First-principles data

Task: estimate the r²SCAN+rVV10 result for wurtzite GaN co-doped with Mg (8.33% of cation sites) and Ti (8.33% of cation sites) ((0001) film at -2% biaxial strain, one quasi-random Ga40Mg4Ti4N48 cell, uniform polarization reversal through the layered hexagonal structure) (remark: this method missed its lab check; real films switch at far lower fields).
Answer: intrinsic coercive field from the maximum slope of the switching path, forward 44.5 MV/cm and intrinsic coercive field from max. dE/dP along the path, backward switching 42.5 MV/cm

Q: What does PBEsol give for polar orthorhombic (Pca21) HfO2 with Tm on 12.5% of the cation sites and compensating vacancies on 3.12% of the O sites (stress-free, one quasi-random Hf28Tm4O62 cell, uniform polarization reversal through the tetragonal structure) (remark: the same calculation in r2SCAN+rVV10 missed its lab check; real films switch at far lower fields)?
A: The intrinsic coercive field from the maximum slope of the switching path, forward is 9.1 MV/cm and the intrinsic coercive field from max. dE/dP along the path, backward switching is 3.3 MV/cm.

Task: estimate the LDA result for Mg/Ta co-substituted Pca2₁ ZrO2 (Mg on 6.25% of cation sites, Ta on 12.5% of cation sites) (stress-free, one quasi-random Zr26Ta4Mg2O64 cell, uniform polarization reversal with oxygen crossing the cation planes, through Pbcm) (remark: the same calculation in r2SCAN+rVV10 missed its lab check; real films switch at far lower fields).
Answer: intrinsic coercive field from the maximum slope of the switching path, forward 14.7 MV/cm and intrinsic coercive field from max. dE/dP along the path, backward switching 15.8 MV/cm

Task: estimate the r²SCAN+rVV10 result for wurtzite GaN co-doped with Sr (4.17% of cation sites) and Sn (4.17% of cation sites) (stress-free, one quasi-random Ga44Sr2Sn2N48 cell, uniform polarization reversal through the layered hexagonal structure) (remark: this method missed its lab check; real films switch at far lower fields).
Answer: intrinsic coercive field from the maximum slope of the switching path, forward 39.0 MV/cm and intrinsic coercive field from max. dE/dP along the path, backward switching 38.7 MV/cm

Q: What does r2SCAN give for polar orthorhombic (Pca21) Hf0.5Zr0.5O2 with Y on 12.5% of the cation sites and F on 6.25% of the anion sites (stress-free, one quasi-random Hf14Zr14Y4O60F4 cell, uniform polarization reversal through the tetragonal structure) (remark: the same calculation in r2SCAN+rVV10 missed its lab check; the tetragonal structure is distorted; real films switch at far lower fields)?
A: The intrinsic coercive field from the maximum slope of the switching path, forward is 12.0 MV/cm and the intrinsic coercive field from max. dE/dP along the path, backward switching is 12.8 MV/cm.

Q: What does r²SCAN+rVV10 give for oxygen-deficient ferroelectric o-phase ZrO2 (Pca2_1), uncompensated, O-site vacancy fraction 3.12% ((001) film at -2% biaxial strain, Zr32O62 cell, uniform polarization reversal with oxygen crossing the cation planes, through Pbcm) (remark: this method missed its lab check; real films switch at far lower fields)?
A: The intrinsic coercive field from the maximum slope of the switching path, forward is 14.9 MV/cm and the intrinsic coercive field from max. dE/dP along the path, backward switching is 14.7 MV/cm.

Task: estimate the r²SCAN+rVV10 result for ZrO2 in the polar orthorhombic (Pca2₁) phase with anion-site N (3.12%) and compensating vacancies on 1.56% of the O sites ((111) film at +2% biaxial strain, Zr32O61N2 cell, uniform polarization reversal with oxygen crossing the cation planes, through Pbcm) (remark: this method missed its lab check; real films switch at far lower fields).
Answer: intrinsic coercive field from the maximum slope of the switching path, forward 15.6 MV/cm and intrinsic coercive field from max. dE/dP along the path, backward switching 14.5 MV/cm

Task: estimate the r²SCAN+rVV10 result for polar orthorhombic (Pca21) ZrO2 with In on 6.25% of the cation sites and compensating vacancies on 1.56% of the O sites ((001) film at 0% biaxial strain, one quasi-random Zr30In2O63 cell, uniform polarization reversal with the polar and spacer layers swapping roles) (remark: this method missed its lab check; real films switch at far lower fields).
Answer: intrinsic coercive field from the maximum slope of the switching path, forward 8.0 MV/cm and intrinsic coercive field from max. dE/dP along the path, backward switching 7.7 MV/cm

Q: What does LDA give for Sr/Ta co-substituted Pca2₁ Hf0.5Zr0.5O2 (Sr on 6.25% of cation sites, Ta on 12.5% of cation sites) (stress-free, one quasi-random Hf13Zr13Ta4Sr2O64 cell, uniform polarization reversal through the tetragonal structure) (remark: the same calculation in r2SCAN+rVV10 missed its lab check; real films switch at far lower fields)?
A: The intrinsic coercive field from the maximum slope of the switching path, forward is 8.4 MV/cm and the intrinsic coercive field from max. dE/dP along the path, backward switching is 14.1 MV/cm.

Task: estimate the r2SCAN result for polar orthorhombic (Pca21) ZrO2 with S on 1.56% of the anion sites (stress-free, Zr32O63S cell, uniform polarization reversal through the tetragonal structure) (remark: the same calculation in r2SCAN+rVV10 missed its lab check; probably an upper bound; real films switch at far lower fields).
Answer: intrinsic coercive field from the maximum slope of the switching path, forward 9.5 MV/cm and intrinsic coercive field from max. dE/dP along the path, backward switching 9.3 MV/cm

Q: What does PBEsol give for Sn-doped polar orthorhombic ZrO2 (Pca2₁) with Sn on 6.25% of cation sites ((111) film at 0% biaxial strain, one quasi-random Zr30Sn2O64 cell, uniform polarization reversal through the tetragonal structure) (remark: the same calculation in r2SCAN+rVV10 missed its lab check; real films switch at far lower fields)?
A: The intrinsic coercive field from the maximum slope of the switching path, forward is 10.2 MV/cm and the intrinsic coercive field from max. dE/dP along the path, backward switching is 9.9 MV/cm.

Task: estimate the LDA result for polar orthorhombic (Pca21) HfO2 with Y on 6.25% of the cation sites and compensating vacancies on 1.56% of the O sites ((111) film at -1% biaxial strain, one quasi-random Hf30Y2O63 cell, uniform polarization reversal through the tetragonal structure) (remark: the same calculation in r2SCAN+rVV10 missed its lab check; real films switch at far lower fields).
Answer: intrinsic coercive field from the maximum slope of the switching path, forward 13.4 MV/cm and intrinsic coercive field from max. dE/dP along the path, backward switching 11.6 MV/cm

Q: What does PBEsol give for polar orthorhombic (Pca21) HfO2 with Sc on 6.25% of the cation sites and compensating vacancies on 1.56% of the O sites ((111) film at +2% biaxial strain, one quasi-random Hf30Sc2O63 cell, uniform polarization reversal with the polar and spacer layers swapping roles) (remark: the same calculation in r2SCAN+rVV10 missed its lab check; another path to the same state is lower; real films switch at far lower fields)?
A: The intrinsic coercive field from the maximum slope of the switching path, forward is 15.0 MV/cm and the intrinsic coercive field from max. dE/dP along the path, backward switching is 14.4 MV/cm.

Task: estimate the r²SCAN+rVV10 result for wurtzite AlN co-doped with Ca (4.17% of cation sites) and Ge (4.17% of cation sites) (stress-free, one quasi-random Al44Ca2Ge2N48 cell, uniform polarization reversal through the layered hexagonal structure) (remark: this method missed its lab check; real films switch at far lower fields).
Answer: intrinsic coercive field from the maximum slope of the switching path, forward 32.6 MV/cm and intrinsic coercive field from max. dE/dP along the path, backward switching 32.9 MV/cm

Q: What does r²SCAN+rVV10 give for polar orthorhombic (Pca21) HfO2 with Gd on 12.5% of the cation sites and compensating vacancies on 3.12% of the O sites ((111) film at -2% biaxial strain, one quasi-random Hf28Gd4O62 cell, uniform polarization reversal with the polar and spacer layers swapping roles) (remark: this method missed its lab check; includes an atom's hop to another site; real films switch at far lower fields)?
A: The intrinsic coercive field from the maximum slope of the switching path, forward is 12.0 MV/cm and the intrinsic coercive field from max. dE/dP along the path, backward switching is 4.0 MV/cm.

Task: estimate the r²SCAN+rVV10 result for Mg/Ta co-substituted Pca2₁ HfO2 (Mg on 6.25% of cation sites, Ta on 12.5% of cation sites) (stress-free, one quasi-random Hf26Ta4Mg2O64 cell, uniform polarization reversal with the polar and spacer layers swapping roles) (remark: this method missed its lab check; real films switch at far lower fields).
Answer: intrinsic coercive field from the maximum slope of the switching path, forward 11.2 MV/cm and intrinsic coercive field from max. dE/dP along the path, backward switching 13.6 MV/cm